{"formula": "Ba-Pt-Zn compound BaPtZn₃", "sg": "#74", "xc": "r2SCAN", "DOS(E_F) [per eV per atom]": 0.59}